Simulation summary

Task: estimate the a collision-limit estimate on PBE0-D3(BJ) result for the gas-phase reaction WCl(NMe2)5 → WCl(NMe2)4 + NMe2 (remark: not checked against measurements).
Answer: upper-bound log10 k(p→∞) at 200 °C, with k in s⁻¹ 2.2, upper-bound log10 k(p→∞) at 300 °C, with k in s⁻¹ 5.5 and upper-bound log10 k(p→∞) at 400 °C, with k in s⁻¹ 7.7

Q: What does a collision-limit estimate on r2SCAN-D4//PBE0-D3(BJ) give for the gas-phase reaction SiMe(NMe2)3 → Si(NMe2)3 + Me (remark: not checked against measurements)?
A: The upper-bound log10 k(p→∞) at 200 °C, with k in s⁻¹ is -19.5, the upper-bound log10 k(p→∞) at 300 °C, with k in s⁻¹ is -12.8 and the upper-bound log10 k(p→∞) at 400 °C, with k in s⁻¹ is -8.0.

Q: What does a collision-limit estimate on ωB97M(2)//PBE0-D3(BJ) give for the gas-phase reaction Ru(PF3)4 → Ru(PF3)3 + PF3 (remark: not checked against measurements; a ground state's spin is unsure)?
A: The upper-bound log10 k(p→∞) at 200 °C, with k in s⁻¹ is -1.6, the upper-bound log10 k(p→∞) at 300 °C, with k in s⁻¹ is 2.0 and the upper-bound log10 k(p→∞) at 400 °C, with k in s⁻¹ is 4.6.

Q: What does a collision-limit estimate on ωB97M-V//PBE0-D3(BJ) give for the gas-phase reaction Se(OH)2 → Se(OH) + OH (remark: not checked against measurements)?
A: The upper-bound log10 k(p→∞) at 200 °C, with k in s⁻¹ is -13.5, the upper-bound log10 k(p→∞) at 300 °C, with k in s⁻¹ is -8.0 and the upper-bound log10 k(p→∞) at 400 °C, with k in s⁻¹ is -4.2.

Q: What does a collision-limit estimate on ωB97M(2)//PBE0-D3(BJ) give for the gas-phase reaction Ga(CH2tBu)Cl2 → GaCl2 + CH2tBu (remark: not checked against measurements)?
A: The upper-bound log10 k(p→∞) at 200 °C, with k in s⁻¹ is -14.6, the upper-bound log10 k(p→∞) at 300 °C, with k in s⁻¹ is -8.5 and the upper-bound log10 k(p→∞) at 400 °C, with k in s⁻¹ is -4.2.

Task: estimate the a collision-limit estimate on ωB97M(2)//PBE0-D3(BJ) result for the gas-phase reaction Ta(NtBu)Et3 → Ta(NtBu)Et2 + Et (remark: not checked against measurements).
Answer: upper-bound log10 k(p→∞) at 200 °C, with k in s⁻¹ -15.2, upper-bound log10 k(p→∞) at 300 °C, with k in s⁻¹ -9.2 and upper-bound log10 k(p→∞) at 400 °C, with k in s⁻¹ -4.9

Task: estimate the a collision-limit estimate on PBE0-D3(BJ) result for the gas-phase reaction SnH3(CF3) → SnH3 + CF3 (remark: not checked against measurements).
Answer: upper-bound log10 k(p→∞) at 200 °C, with k in s⁻¹ -10.5, upper-bound log10 k(p→∞) at 300 °C, with k in s⁻¹ -5.5 and upper-bound log10 k(p→∞) at 400 °C, with k in s⁻¹ -2.0

Q: What does a collision-limit estimate on CCSD(T)//PBE0-D3(BJ) give for the gas-phase reaction GaMe2(SiMe3) → GaMe2 + SiMe3 (remark: not checked against measurements)?
A: The upper-bound log10 k(p→∞) at 200 °C, with k in s⁻¹ is -14.2, the upper-bound log10 k(p→∞) at 300 °C, with k in s⁻¹ is -8.6 and the upper-bound log10 k(p→∞) at 400 °C, with k in s⁻¹ is -4.6.

Task: estimate the a collision-limit estimate on CCSD(T)//PBE0-D3(BJ) result for the gas-phase reaction GaPh3 → GaPh2 + Ph (remark: not checked against measurements).
Answer: upper-bound log10 k(p→∞) at 200 °C, with k in s⁻¹ -20.9, upper-bound log10 k(p→∞) at 300 °C, with k in s⁻¹ -13.6 and upper-bound log10 k(p→∞) at 400 °C, with k in s⁻¹ -8.5

Task: estimate the a collision-limit estimate on PBE0-D3(BJ) result for the gas-phase reaction Ti(MeCp)Et3 → Ti(MeCp)Et2 + Et (remark: not checked against measurements).
Answer: upper-bound log10 k(p→∞) at 200 °C, with k in s⁻¹ -2.9, upper-bound log10 k(p→∞) at 300 °C, with k in s⁻¹ 1.0 and upper-bound log10 k(p→∞) at 400 °C, with k in s⁻¹ 3.7

Q: What does a collision-limit estimate on r2SCAN-D4//PBE0-D3(BJ) give for the gas-phase reaction AlMe2(OSiH3) → AlMe(OSiH3) + Me (remark: not checked against measurements)?
A: The upper-bound log10 k(p→∞) at 200 °C, with k in s⁻¹ is -18.4, the upper-bound log10 k(p→∞) at 300 °C, with k in s⁻¹ is -12.3 and the upper-bound log10 k(p→∞) at 400 °C, with k in s⁻¹ is -7.9.

Q: What does a collision-limit estimate on r2SCAN-D4//PBE0-D3(BJ) give for the gas-phase reaction LaEtCl2 → LaCl2 + Et (remark: not checked against measurements)?
A: The upper-bound log10 k(p→∞) at 200 °C, with k in s⁻¹ is -8.7, the upper-bound log10 k(p→∞) at 300 °C, with k in s⁻¹ is -3.8 and the upper-bound log10 k(p→∞) at 400 °C, with k in s⁻¹ is -0.4.